With HSE06//r2SCAN+rVV10, we obtain for the removal of one surface atom as SiF(g) on silicon (111) surface, initially bare with a (2×2) adatom and rest-atom structure, with 2.6 × 10¹⁴ F atoms/cm² adsorbed (in-plane supercell area: 1.53 nm2) (remark: not checked against measurements; a rebuilt layer, which a real surface needn't reach; an upper bound) a removal energy (at the easiest site found, with any ligands taken from the surface) of 4.61 eV.